VMoPt14 intermetallic (space group P4/mmm, No. 123)
functional: r2SCAN meta-GGA
average volume per atom: 15.1 A^3/atom

tantalum platinum silicide TaPtSi (space group P-62m, No. 189)
functional: r2SCAN meta-GGA
ρ × λ (worst axis): 27.2 ×10⁻¹⁶ Ω m²

delta-Ti3Hg (space group Pm-3m, No. 221)
functional: r2SCAN meta-GGA
Vzz at the Ti nucleus: -0.39 ×10²¹ V/m²
EFG asymmetry parameter η at the Ti site: 0.00
abs(CQ) for Ti: 2.35 MHz
Ti NQR frequency ν_NQR (highest line): 0.504 MHz
Vzz at the Hg nucleus: 0.00 ×10²¹ V/m²

C6H9BBr3P (space group P21/c, No. 14)
functional: r²SCAN+rVV10 shifted to the HSE06 gap
absorption threshold for vertical transitions at α = 1 μm⁻¹: 5.06 eV
computed onset–gap separation (E_onset − E_gap): 0.05 eV
absorption threshold for vertical transitions at α = 10 μm⁻¹: 5.19 eV
direct optical absorption coefficient α at λ = 589 nm: 0.00 per μm
theoretical maximum power conversion efficiency of a 0.5 μm thick solar cell from direct absorption: 0.0 %

YAgZnAl intermetallic (space group F-43m, No. 216)
functional: r2SCAN meta-GGA
unscreened plasma frequency: 5.80 eV
rms band velocity at the Fermi level: 9.57 ×10⁵ m/s
product of resistivity and mean free path: 14.0 ×10⁻¹⁶ Ω m²

RbErBeSe3 (space group Cmcm)
functional: r²SCAN+rVV10
remark: 4f levels left out
energy above the convex hull: 26 meV/atom
crystallographic density Dx: 5.21 g cm⁻³

V2Si4O11 (space group P-1, No. 2)
functional: r²SCAN+U
net spin moment: 0.00 μB/atom

calcium lead titanium oxide CaPbTi2O6 (space group Amm2, No. 38)
functional: r2SCAN meta-GGA
mh* along a: 1.2 m_e
c-axis hole effective mass: 1.2 m_e
b-axis hole mass mh,b: 1.5 m_e

Y3Ir2 intermetallic (space group R-3c, No. 167)
functional: r2SCAN meta-GGA
electronic density of states at the Fermi level N(EF): 0.50 per eV per atom

TiMoCr4 intermetallic (space group F-43m, No. 216)
functional: r2SCAN meta-GGA
reflectivity for light of wavelength 450 nm: 60 %
reflectivity for light of wavelength 550 nm: 66 %
reflectivity for light of wavelength 633 nm: 67 %
reflectivity for light of wavelength 650 nm: 66 %

barium gallium iridium oxide Ba4GaIr2O10 (space group Cmc21, No. 36)
functional: r2SCAN meta-GGA
net spin moment: 0.00 μB/atom

terbium nickel germanide TbNiGe2 (space group Cmcm, No. 63)
functional: r2SCAN meta-GGA
C11: 155 GPa
C12: 81.3 GPa
C13: 71.7 GPa
C22: 176 GPa
C23: 109 GPa
C33: 157 GPa